First-principles data

HfTiO4 (P-421m), (100) surface, 9.5 Å film / PBE / mean distance to the nearest neighbour 1.898 Å / distance between the film's outermost nuclei 9.198 Å / shortest distance between two atoms 1.817 Å
Si4CGe3 (Cm), (010) surface, 9.2 Å film / LDA / mean distance to the nearest neighbour 2.113 Å / distance between the film's outermost nuclei 8.488 Å / shortest distance between two atoms 1.784 Å
(11-20) trigonal ordered Al0.5Ga0.5N surface (P3m1), 4.7-Å-thick slab / PBEsol / mean distance to the nearest neighbour 1.846 Å / distance between the film's outermost nuclei 3.275 Å / shortest distance between two atoms 1.788 Å
(0001) hcp nickel surface (P63/mmc), 4.1-Å-thick slab / PBE / mean distance to the nearest neighbour 2.446 Å / distance between the film's outermost nuclei 1.981 Å / shortest distance between two atoms 2.446 Å
monoclinic ordered SnSe1.25S0.75 (Cm), freestanding sheet, number of layers: 1 / r²SCAN+D3(BJ) / mean distance to the nearest neighbour 2.633 Å / height between the outermost atoms 3.199 Å / lattice constant a 7.523 Å / lattice constant b 13.02 Å
AgP2 (P21/c), (001) surface, 14.5 Å film / PBE / mean distance to the nearest neighbour 2.285 Å / distance between the film's outermost nuclei 13.34 Å / shortest distance between two atoms 2.102 Å
cubic tungsten (W) (Im-3m), (3 1 1) surface plane, 4.8-Å-thick slab / PBE / mean distance to the nearest neighbour 2.485 Å / distance between the film's outermost nuclei 3.609 Å / shortest distance between two atoms 2.452 Å
(0 0 1) orthorhombic TaNi3 surface, 13.5-Å-thick slab / r2SCAN / mean distance to the nearest neighbour 2.482 Å / distance between the film's outermost nuclei 11.79 Å / shortest distance between two atoms 2.438 Å
(11-20) β-sodium disulfide surface (P63/mmc), 11.3-Å-thick slab / PBE / mean distance to the nearest neighbour 2.484 Å / distance between the film's outermost nuclei 8.963 Å / shortest distance between two atoms 2.166 Å
monoclinic ordered MoS1.5Te0.5 (Cm), freestanding sheet, number of layers: 1 / r²SCAN+D3(BJ) / mean distance to the nearest neighbour 2.451 Å / height between the outermost atoms 3.485 Å / lattice constant a 3.260 Å / lattice constant b 5.611 Å
SrZrBi2 (R-3m), (11-20) surface, 6.5 Å film / PBEsol / mean distance to the nearest neighbour 3.032 Å / distance between the film's outermost nuclei 5.035 Å / shortest distance between two atoms 2.915 Å
monoclinic Bi2SbAsSeTe5 (Pm), freestanding sheet, 2-layer / PBE+D3(BJ) / mean distance to the nearest neighbour 2.948 Å / height between the outermost atoms 17.34 Å / mean spacing of the layers 9.907 Å